DFT results

When an In atom (bonded to 5 O at 2.06 to 2.26 Å) in low-density amorphous structure of InGaZnO4 at 4.75 grams per cubic centimetre (quenched structure 6, no defects) is calculated with DFT (r2SCAN) (remark: such values missed their lab check, which had only other elements; a learned potential made the glass), the ¹¹⁵In quadrupolar coupling constant C_Q is 318 MHz and the electric field gradient asymmetry parameter is 0.89.